Simulation summary

Calculations on Al5Sb4Bi (I-4m2, tetragonal) with PET-OMAD-S (machine-learned potential) yield a lowest optical phonon at the zone centre (negative if imaginary) of 44.02 cm⁻¹. With GGA-PBE, we obtain for SnGeSiN4 (Pm, monoclinic) (-1% biaxial strain in the (100) plane) a longest distance from Si to its first shell of neighbours of 1.828 Å and a strain normal to the (100) plane of 0.735 %. With MACE-MPA-0 (machine-learned potential), we obtain for HfMn (Pm-3m, cubic) a bulk modulus of 127 GPa. Calculations on 3R-MoSSe (R3m, rhombohedral) with PBE+D3(BJ) yield a volume of 18.3 Å³ per atom. With optB88-vdW, we obtain for ReNi2Zn (Pmmm, orthorhombic) a lowest optical phonon at the zone centre (negative if imaginary) of 84.37 cm⁻¹. With GGA-PBEsol, we obtain for Lu2O3 (P6/mmm, hexagonal) a density of 7.961 g/cm³, a mean distance to the nearest neighbour of 2.207 Å, a lattice constant a of 5.723 Å, a lattice constant c of 2.926 Å and a mean distance from the Lu site to its 6 nearest neighbours of 2.207 Å. When Lu2O3 (cubic, Ia-3) is measured, the density is 9.41 g/cm³ (298 K). With GGA-PBEsol, we obtain for a two-dimensional crystal of Sb2Te3 (+3% biaxial strain in its plane) a lowest optical phonon at the zone centre (negative if imaginary) of 47.32 cm⁻¹. Calculations on a two-dimensional crystal of PdSeO3 (+3% biaxial strain in its plane) with HSE06 yield a theoretical smallest direct gap of 3.347 eV. Calculations on ordered HgS0.5Se0.5 (P3m1, trigonal) with GGA-PBE (remark: doubtful) yield a formation energy of -0.21 eV per atom. Calculations on ErNbMo2 (P2/m, monoclinic) (on the lattice of ZrNbMo2) with GGA-PBEsol yield a density of states within about 0.2 eV of the Fermi level of 1.772 states/eV per atom, a spin polarisation near the Fermi level of -46.67 % and a largest spin moment on one atom of 2.593 μB. Calculations on Fe5Ni (Cmmm, orthorhombic) (-0.5% uniaxial strain along [100]) with GGA-PBEsol yield a net magnetic moment of 1.93 μB per atom. Calculations on ordered Cd0.5Zn0.5S (P-4m2, tetragonal) (on the lattice of CdZnSe2) with Stillinger-Weber (force field) yield a bulk modulus of 52 GPa.